When In₄BiP₃ (No. 107) is calculated with PBE, the energy of mixing from InBi and InP in the P4/nmm structure is 40.13 meV/atom. We ran PBEsol on LiGa₃ (No. 221) and found that its volume is 16 Å³ per atom. When the hexagonal close-packed palladium (10-10) surface (d_slab = 11.8 Å) is calculated with MACE-MPA-0 (machine-learned potential), the surface energy is 1.4 J/m². Experimentally, Pd (fcc, Fm-3m) has a mean surface energy of 2.1 J/m². When CuSn4 (Ccce) is calculated with PBEsol, the lattice constant a is 6.290 Å, the lattice constant b is 11.82 Å, the lattice constant c is 6.280 Å, the density is 7.661 g/cm³, the mean distance to the nearest neighbour is 2.754 Å and the shortest distance between two atoms is 2.754 Å. We ran PET-OMAD-S (machine-learned potential) on the In₂AlAs₃ (100) surface (No. 119) (d_slab = 6.3 Å) and found that its surface energy is 0.6 J/m². When an As atom occupying a Se lattice site (As_Se) in ordered NbS₁.₅Se₀.₅ (No. 156) (substitution level 1/4) is calculated with optB88-vdW, the density of states within about 0.4 eV of the Fermi level is 0.701 states/eV per atom. We ran PBEsol on a neutral Cu vacancy defect (Vac_Cu) in KCuO (No. 139) (calculated in a cell of 36 atoms) and found that its mean outward shift of the defect site's first shell of neighbours is 0.277 Å and its largest shift of a host atom is 0.281 Å. When the niobium(V) oxide (010) surface (No. 59) (d_slab = 19.3 Å) is calculated with LDA, the ionization energy is 6.0 eV. Experimentally, Nb2O5 (phase not stated) has an ionisation energy of 7.79 eV. We ran PET-OMat-S (machine-learned potential) on YScAlN₃ (No. 12) and found that its formation energy is -1.5 eV per atom. When a neutral Se vacancy defect (Vac_Se) (site 3 of 4) in 4H-niobium diselenide (No. 187) (calculated in a cell of 36 atoms) is calculated with r²SCAN+D3(BJ), the mean outward shift of the defect site's first shell of neighbours is 0.272 Å and the largest shift of a host atom is 0.674 Å. When the IrCuAl₄ (100) surface (No. 97) (d_slab = 9.1 Å) is calculated with MACE-MPA-0 (machine-learned potential), the surface energy is 1.6 J/m². When a sheet of InGaO2 (P3m1) (4 layers) is calculated with LDA, the density of states within about 0.2 eV of the Fermi level is 0.125 states/eV per atom.